{"formula": "Me-amd overlayer on the Rh(111) surface", "case": "1.57 nm² cell, Me-amd: N,N'-dimethylacetamidinate", "xc": "RPBE//rev-vdW-DF2", "remark": "not checked against measurements; a forced packing, past saturation", "mean formation energy per adsorbate (4.5 per nm², against CH4(g), NH3(g) and H2(g)) [eV]": 7.03}
{"formula": "an intermediate of the gas-phase oxidative addition RhCl(CO)2 + H2 → RhH2Cl(CO)2", "case": "singlet, with both the old and the new bonds", "xc": "ωB97X-D3(BJ)", "H-H distance (bond that the reaction breaks) [Å]": 0.81, "H-H Mayer bond order (bond that the reaction breaks)": 0.73, "Rh-H distance (bond that the reaction forms) [Å]": 1.81, "Rh-H Mayer bond order (bond that the reaction forms)": 0.28}
{"formula": "interstitial H in amorphous In-Ga-Zn oxide (In:Ga:Zn = 1:3:2)", "case": "mean over 4 sites with 1 In + 1 Ga + 1 Zn around the hydroxyl's O, Fermi level at the conduction band minimum, against ½H2", "xc": "HSE06", "remark": "a learned potential made the glass; not checked against measurements", "formation energy (charge +1) [eV]": -0.15}
{"formula": "Si", "case": "interstitial Sc atom, charge +2, spin 1/2, about C3v symmetry, nucleus: Si with 4 Si at 2.35 Å, 5.97 Å from the atom with the most spin, mean of 3 alike", "xc": "PBEsol on HSE06 geometries", "remark": "the isotropic part lacks core polarization", "isotropic ²⁹Si hyperfine coupling a [MHz]": -17.1, "axial ²⁹Si hyperfine coupling b (A∥ = a + 2b) [MHz]": -0.69}
{"formula": "an isolated pair of neutral Ne and Tl atoms", "case": "lowest electronic state found, classical scattering by the repulsive part of the potential, by centre-of-mass energy", "xc": "scalar-relativistic r²SCAN", "remark": "not checked against measurements", "momentum-transfer cross section (at 100 eV) [Å²]": 3.76, "momentum-transfer cross section (at 300 eV) [Å²]": 2.25, "momentum-transfer cross section (at 1000 eV) [Å²]": 1.15, "momentum-transfer cross section (at 3000 eV) [Å²]": 0.565}
{"formula": "Al(N(CH₃)₂)2* + RhCl(PF₃)₂* → Al(N(CH₃)₂)2Cl* + Rh(PF₃)₂* on the Al/Rh-terminated RhAl(110) surface", "xc": "rev-vdW-DF2", "remark": "this method puts whole depositions too far uphill", "reaction energy (each species adsorbed separately) [eV]": -1.04}
{"formula": "4H-SiC", "sg": "P6₃mc, No. 186", "case": "Al atom occupying a Si lattice site, 4H, hex. Si site, net charge -1, 1E+20 defects/cc, excl. free-carrier scattering, orientation avg.", "xc": "PBEsol (partly with r²SCAN force constants) + T-matrix and Boltzmann transport", "remark": "the same calculation in r2SCAN missed its lab check on dopants that give free carriers; the defect's scattering is probably a little low", "lattice thermal conductivity at 300 K (with only the defect's force-constant change) [W/(m K)]": 375}
{"formula": "bare Ru(0001) surface", "case": "reaction Ru(EtCp)(NC4H4) → Ru(EtCp)* + NC4H4* (Ru(EtCp)(NC4H4) = (ethylcyclopentadienyl)(pyrrolyl)ruthenium) at a full inhibitor layer of butanethiol (bound by BuSH → C4H9S* + ½ H2; 5.7 per nm²), less one molecule per cell,, in-plane cell area 1.57 nm²", "xc": "r²SCAN+rVV10", "remark": "not checked against measurements; the inhibitors move aside, over an unknown barrier", "reaction energy (from the separated reactants to the adsorbed products) [eV]": 0.47}
{"formula": "second transition state in the aqueous oxidation of the Si-C bond of Si(OH)3-CH3 (a cluster model of a low-k organosilicate) by peracetic acid", "case": "3 further explicit waters, etchant at 1 mol/L, multistep oxidation; at this point: C-O forms, Si-C breaks, O-O breaks and H transfer", "xc": "B3LYP-D4/C-PCM", "Si-C distance (bond to the leaving group) [Å]": 2.047, "magnitude of the imaginary frequency [cm-1]": 518}
{"formula": "gas-phase dissociative electron attachment e⁻ + AlH2(iBu) → AlH(iBu)⁻ + H", "xc": "r²SCAN-D4//ωB97X-D3(BJ)", "remark": "not checked against measurements", "thermochemical threshold energy at 0 K [eV]": 2.50}
{"formula": "the reaction MoOCl4* + B* → MoOCl3* + BCl* on Mo(321)", "xc": "harmonic transition-state theory on r²SCAN+rVV10//rev-vdW-DF2", "remark": "the same calculation in rev-vdW-DF2 missed its lab check on barriers; a much lower path may exist; only an estimate, as no saddle converged; further bonds break past the saddle", "log10 of the forward rate constant in s⁻¹ (200 °C, per site at unit coverages)": -6.8, "log10 of the forward rate constant in s⁻¹ (300 °C, per site at unit coverages)": -3.4, "log10 of the forward rate constant in s⁻¹ (400 °C, per site at unit coverages)": -1.0, "log10 of the backward rate constant in s⁻¹ (300 °C, per site at unit coverages)": -11.7}
{"formula": "bare TiN(100) surface", "case": "Si atom (bonded to C and 3 Cl, and to N of the surface) of intact adsorbed Si(nPr)Cl3, adsorbate coverage of 0.86 per nm²", "xc": "PBEsol ΔSCF on r²SCAN+rVV10 geometries", "remark": "its lab check passed, but had no case like this; at best metastable, as a reacted form is lower; a bond of the surface opens", "core-level Si 2p3/2 binding energy (from the Fermi level, calibrated to one measured line) [eV]": 102.29}
{"formula": "gaseous Ta(NEt2)2", "case": "name: bis(diethylamido)tantalum", "xc": "PBE0-D3(BJ)//ωB97X-D3(BJ)", "remark": "not checked against measurements; a ground state's spin is unsure", "adiabatic ionization energy (the cation is rearranged) [eV]": 5.38, "adiabatic electron affinity [eV]": 0.11, "anion vertical detachment energy [eV]": 0.25}
{"formula": "hydrogenated amorphous silicon carbon nitride (SiCN:H) with 39 at.% H (model composition Si₃₆N₂₂C₂₈H₅₄)", "case": "reaction Si-H + HBr → Si-Br + H2 of one molecule with one Si-H bond, local environment of one typical 1.5 Å bond: 1 H, 1 N and 2 C around the attacked Si, 1 Si on the leaving H", "xc": "r²SCAN on r²SCAN+rVV10 geometries", "remark": "the same calculation in r2SCAN+rVV10 missed its lab check on reaction energies; the glass is a bond-switching model", "reaction energy (from the free gas and the empty glass, with the by-product removed to the gas, negative if favourable) [eV]": -0.82}
{"formula": "Ga-substituted wurtzite Al₀.₇₅Sc₀.₂₅N (16.7% cation-site substitution)", "case": "zero external stress, single Al₂₈Sc₁₂Ga₈N₄₈ SQS cell, concerted ferroelectric switching via layered hexagonal geometry", "xc": "r2SCAN", "spontaneous polarization (half the charge switched along c) [μC/cm²]": 119.3}
{"formula": "an extra Al atom in amorphous W2C", "case": "relaxed from the largest voids, mean over sites", "xc": "RPBE on r²SCAN geometries", "remark": "the same calculation in r2SCAN missed its lab check; a learned potential made the glass; the glass settled further at some sites; single hops understate the barrier to diffusion", "barrier of the easiest single hop [eV]": 1.94, "solution energy at the easiest hop's saddle (against bulk Al) [eV]": 2.29}